| Compound | Space group | System | Functional | Result |
|---|---|---|---|---|
| Li16Nb2N8O | R-3 | neutral N vacancy (site 1 of 2), 27-atom cell | DFT-HSE06 | calculated widest band gap in the vicinity of the Fermi level 1.741 eV; calculated ε(lowest unoccupied) − ε(highest occupied) 0.000 eV; total magnetization of the cell 1 μB; maximum local spin moment 0.377 μB |
| LiCoAs | P4/nmm | (100) surface plane, d$_{slab}$ = 9.4 Å | DFT-PBE | nearest-neighbor distance averaged over all atoms 2.415 Å; slab thickness d between the centres of the outermost atoms 7.907 Å; shortest interatomic distance 2.247 Å |
| In$_{3}$Al$_{2}$P$_{5}$ | R3m | (11-20) surface plane, d$_{slab}$ = 8.2 Å | AM05 | electron affinity (EA) 3.9 eV |
| Li$_{2}$HOI | Pnma | (001) surface plane, d$_{slab}$ = 13.0 Å | HSE06@PBE | calculated E$_{g}$^dir 4.818 eV |